Calculations on a LuNbO$_{4}$(110)/BaMg$_{2}$Bi$_{2}$(10-11) junction, coincidence cell 2 with r2SCAN+rVV10 yield a W$_{sep}$ of 0.908 J m-2, a d$_{min}$ (film–substrate) of 2.03 Å and an interface dipole barrier of -1.17 eV.